First-principles data

Ni2TeS2 in Pmn21, no. 31 / r²SCAN+rVV10 / magnetization M 0.0 μB/atom
Sm16AsS15 in Im-3m / DFT (r2SCAN) (remark: 4f moments left out) / magnetization M 0.0 μB/atom